With PBEsol, we obtain for Si: silicon with 3 P added and 4 Si removed, in charge state +1, structure 4ed56d an energy difference ΔE with respect to the starting configuration of -1.57 eV.